S in C2/c (at a pressure of 2 GPa) was studied in r2SCAN+D3(BJ), where its directionally averaged hole effective mass (harmonic mean) equals 1.466 m0. Within SCAN+rVV10, delafossite InAgO2 (+3.38% [1-100]/[11-20] shear strain) (remark: doubtful) is found to have a directionally averaged hole effective mass (harmonic mean) of 0.870 m0. Within rVV10, InGaSSe in R3m ((0001) biaxial strain, ε = -0.8%) (remark: doubtful: the gap is so narrow that the bands may be inverted) is found to have a directionally averaged hole effective mass (harmonic mean) of 0.123 m0. C16H11BrO in P2_1/c (at a pressure of 1 GPa) was studied in r2SCAN+D3(BJ), where its directionally averaged hole effective mass (harmonic mean) equals 3.478 m0. Within GGA-PBEsol, SrPdO3 in P6_3/mmc is found to have a directionally averaged hole effective mass (harmonic mean) of 2.064 m0. RbMg4Sb3 in P4/mmm (+1% uniaxial strain along [001]) was studied in r²SCAN, where its directionally averaged hole effective mass (harmonic mean) equals 0.568 m0, its E(ε) − E(0) equals 0.314 meV per atom and its uniaxial stress (+ tensile, − compressive) equals 0.319 GPa. Within GGA-PBEsol, Cu2SiSe3 in Cc ((010) biaxial strain, ε = +1.5%) (remark: doubtful: the gap is so narrow that the bands may be inverted) is found to have a directionally averaged hole effective mass (harmonic mean) of 0.364 m0. ScInS2 in P6_3/mmc ((10-10) biaxial strain, ε = +0.5%) was studied in LDA, where its directionally averaged hole effective mass (harmonic mean) equals 0.287 m0.